Computed values

Task: estimate the HSE06 result for aluminum vacancy near the Al2O3/Al0.25Ga0.75N(0001) interface (0.8 Å into Al0.25Ga0.75N from interface 1, Ga-polarity (0001) face of Al0.25Ga0.75N touching Al2O3, 3 bonds to N and 1 to O) (remark: one site in one model; this method missed its lab check).
Answer: vertical level above valence band of Al0.25Ga0.75N (charge -2 to -3) 3.23 eV, relaxation energy after the vertical transition (charge -2 to -3) 0.84 eV, vertical level above valence band of Al0.25Ga0.75N (charge -3 to -2) 1.72 eV, relaxation energy after the vertical transition (charge -3 to -2) 0.66 eV and mass-weighted displacement ΔQ between the charge states (-2/-3) 1.6 amu^½ Å